{"formula": "excess bromine atom in a-TaN", "case": "mean across supercells", "xc": "r2SCAN on a learned potential's geometries", "remark": "a learned potential made the glass; too high, as those sites weren't relaxed in DFT", "median energy of its other sites above the most stable [eV]": 4.79}